First-principles data

tetragonal SrZnPt2Sn (No. 119) by r²SCAN => V/N 21.5 Å³/atom
NiCo2Ge2 (P3m1) by HSE03 (remark: without LO-TO splitting) => maximum zone-center phonon frequency (no LO-TO splitting) 361 cm^-1
monoclinic PbZnTe2 (No. 8) by r2SCAN+rVV10 => calculated band-gap energy 0.65 eV
tetragonal HfIrAg2 (No. 123) by rev-vdW-DF2 => ΔH_f -0.20 eV per atom
trigonal HfTaNb2C2 (No. 156) by PET-OMAD-S (machine-learned potential) (remark: without LO-TO splitting) => maximum zone-center phonon frequency (no LO-TO splitting) 627 cm^-1
TaMoNiPt (Pmmm) by DFT-LDA => V/N 14.2 Å³/atom
Sn2Pb5Si (P3m1) by r²SCAN => ρ_calc 7.284 g/cm3, average nearest-neighbor distance ⟨d_NN⟩ 2.841 Å, a-axis lattice constant 4.676 Å, c lattice constant 15.67 Å, mean distance between the lead site and the 4 closest atoms 2.932 Å
rhombohedral K2BaSnI6 (No. 146), +0.8% strain applied along the [11-20] axis by MACE-MPA-0 (machine-learned potential) => V/N 50.7 Å³/atom
AgCuCdGeS4 (I-4) by r²SCAN => CBM effective mass 0.14 m₀
rhombohedral SnGeBi2Te5 (No. 160) by DFT-LDA => ΔH_f -0.16 eV per atom
rhombohedral Cu2SnSb (No. 166) by r²SCAN => second-order elastic constant C44 15.32 GPa
Ti2HgCl4 (C2/m), at 1 GPa by r2SCAN+D3(BJ) => lowest zone-centre optic mode frequency (negative when imaginary) 14.97 cm^-1
monoclinic K3La2TbS6 (No. 12) by SCAN+rVV10 (remark: doubtful) => CBM effective mass 8.41 m₀
Cu10SnGe (C2/m) by HISS => density of states N(E) averaged over approximately E_F ± 0.4 eV 0.205 states/eV per atom
cubic Mg6Tl2N (No. 225) by GGA-PBEsol (remark: without LO-TO splitting) => maximum zone-center phonon frequency (no LO-TO splitting) 424 cm^-1
hexagonal TiZr2 (No. 191) by r2SCAN+SOC => density of states N(E) averaged over approximately E_F ± 0.2 eV 1.012 states/eV per atom